First-principles data

MoCo9 in P-6m2, no. 187, -1.6% (0001) biaxial strain by PBEsol -> density of states within about 0.2 eV of the Fermi level 0.932 states/eV per atom, spin polarisation near the Fermi level -42.00 %, largest spin moment on one atom 1.626 μB, energy relative to the unstrained cell 8.432 meV/atom, mean in-plane stress, positive in tension -8.135 GPa
HfPtP2Cl2 in P2/m, no. 10 by PBE -> density of states within about 0.2 eV of the Fermi level 0.297 states/eV per atom
PbHgTe2 in R-3m, no. 166, pressurized to 1 GPa by r2SCAN -> density of states within about 0.2 eV of the Fermi level 0.325 states/eV per atom, mean Fermi velocity 6.387 10⁵ m/s
PtNiS2 in Pmmm, no. 47 by PBE -> density of states within about 0.2 eV of the Fermi level 0.157 states/eV per atom
MnCo7 in P4/mmm, no. 123, +1% (110) biaxial strain by PBE -> density of states within about 0.2 eV of the Fermi level 1.266 states/eV per atom, spin polarisation near the Fermi level -71.27 %, largest spin moment on one atom 3.044 μB, energy relative to the unstrained cell 2.431 meV/atom, mean in-plane stress, positive in tension 3.437 GPa
TaSi3C2Ge2 in P3m1, no. 156 by LDA -> density of states within about 0.2 eV of the Fermi level 0.221 states/eV per atom
In2O2Te in I4/mmm, no. 139, keeping the Bi2O2Te lattice by LDA -> density of states within about 0.2 eV of the Fermi level 0.478 states/eV per atom
CuAl2-type Mo2B, +1% (001) biaxial strain by r2SCAN -> density of states within about 0.2 eV of the Fermi level 0.681 states/eV per atom, energy relative to the unstrained cell 3.857 meV/atom, mean in-plane stress, positive in tension 5.071 GPa